Ca2SiO4 (space group C2, No. 5) | r2SCAN meta-GGA | Si 3p electron count per atom (filled states): 0.9 | occupied Si 3p band center relative to the valence band maximum: -3.74 eV | O 2p electron count per atom (filled states): 5.3 | occupied O 2p band center relative to the valence band maximum: -2.20 eV
Na3U2NpN6 (space group C2/m) | r2SCAN meta-GGA | Np 5f electron count per atom (filled states): 3.8 | occupied Np 5f band centre relative to EF: -1.45 eV | N 2p electron count per atom (filled states): 3.8 | occupied N 2p band centre relative to EF: -3.08 eV
C7H8ClN3O4 (space group Cc, No. 9) | r²SCAN+rVV10 | N 2p electron count per atom (filled states): 3.1 | occupied N 2p band center relative to the valence band maximum: -5.59 eV | Cl 3p electron count per atom (filled states): 5.1 | occupied Cl 3p band center relative to the valence band maximum: -2.79 eV
KCa(CO3)F (space group P-6m2) | r2SCAN meta-GGA | F 2p electron count per atom (filled states): 5.8 | occupied F 2p band center relative to the valence band maximum: -3.24 eV
Ta3Mn8In (space group P3m1) | r2SCAN meta-GGA | In 5p electron count per atom (filled states): 2.8 | occupied In 5p band centre relative to EF: -3.60 eV
CrOF (space group P2_1/c, No. 14) | r²SCAN+U | Cr 3d electron count per atom (filled states): 4.0 | occupied Cr 3d band center relative to the valence band maximum: -2.70 eV | O 2p electron count per atom (filled states): 5.0 | occupied O 2p band center relative to the valence band maximum: -3.62 eV | F 2p electron count per atom (filled states): 5.6 | occupied F 2p band center relative to the valence band maximum: -6.09 eV
GaInZrMg (space group Pmmm, No. 47) | r2SCAN meta-GGA | Zr 4d electron count per atom (filled states): 3.5 | occupied Zr 4d band centre relative to EF: -2.04 eV | In 5s electron count per atom (filled states): 1.2 | occupied In 5s band centre relative to EF: -6.34 eV | In 5p electron count per atom (filled states): 2.4 | occupied In 5p band centre relative to EF: -3.33 eV
Zr2AuAl2 (space group C2/m) | r2SCAN meta-GGA | Zr 4d electron count per atom (filled states): 3.0 | occupied Zr 4d band centre relative to EF: -1.59 eV | Au 5d electron count per atom (filled states): 9.5 | occupied Au 5d band centre relative to EF: -5.67 eV | Al 3p electron count per atom (filled states): 2.5 | occupied Al 3p band centre relative to EF: -2.61 eV
MgHfZn4 (space group P6/mmm) | r2SCAN meta-GGA | Hf 5d electron count per atom (filled states): 4.2 | occupied Hf 5d band centre relative to EF: -2.18 eV | Zn 3d electron count per atom (filled states): 10 | occupied Zn 3d band centre relative to EF: -7.55 eV
Ru2YBa3O9 (space group P-3m1, No. 164) | r2SCAN meta-GGA | Ba 5p electron count per atom (filled states): 5.9 | occupied Ba 5p band centre relative to EF: -12.07 eV | Y 4d electron count per atom (filled states): 1.3 | occupied Y 4d band centre relative to EF: -3.99 eV | Ru 4d electron count per atom (filled states): 5.7 | occupied Ru 4d band centre relative to EF: -4.37 eV
FeSrGe2 (space group P2_1/m, No. 11) | r2SCAN meta-GGA | Fe 3d electron count per atom (filled states): 6.7 | occupied Fe 3d band centre relative to EF: -2.63 eV | Ge 4s electron count per atom (filled states): 1.5 | occupied Ge 4s band centre relative to EF: -8.64 eV | Ge 4p electron count per atom (filled states): 3.3 | occupied Ge 4p band centre relative to EF: -2.74 eV
In2Ba3O6 (space group I4/mmm, No. 139) | r2SCAN meta-GGA | O 2p electron count per atom (filled states): 5.2 | occupied O 2p band center relative to the valence band maximum: -1.48 eV
Heusler Ru2TiGa (space group Fm-3m) | r2SCAN meta-GGA | Ru 4d electron count per atom (filled states): 7.4 | occupied Ru 4d band centre relative to EF: -2.08 eV | Ti 3d electron count per atom (filled states): 2.7 | occupied Ti 3d band centre relative to EF: -2.04 eV | Ga 4s electron count per atom (filled states): 1.1 | occupied Ga 4s band centre relative to EF: -6.90 eV
C8H16CuN8Ni (space group P-1, No. 2) | r²SCAN+rVV10 | N 2p electron count per atom (filled states): 3.8 | occupied N 2p band center relative to the valence band maximum: -4.90 eV | H 1s electron count per atom (filled states): 0.6 | occupied H 1s band center relative to the valence band maximum: -6.58 eV
SnTi3O8 (space group P2, No. 3) | r2SCAN meta-GGA | Ti 3d electron count per atom (filled states): 1.9 | occupied Ti 3d band center relative to the valence band maximum: -3.08 eV | Sn 5s electron count per atom (filled states): 0.6 | occupied Sn 5s band center relative to the valence band maximum: -6.39 eV | Sn 5p electron count per atom (filled states): 0.8 | occupied Sn 5p band center relative to the valence band maximum: -4.04 eV
BiCdSrI (space group R-3m, No. 166) | r²SCAN+rVV10 | Cd 4d electron count per atom (filled states): 10 | occupied Cd 4d band center relative to the valence band maximum: -8.95 eV | Bi 6s electron count per atom (filled states): 1.9 | occupied Bi 6s band center relative to the valence band maximum: -10.78 eV | Bi 6p electron count per atom (filled states): 4.7 | occupied Bi 6p band center relative to the valence band maximum: -2.03 eV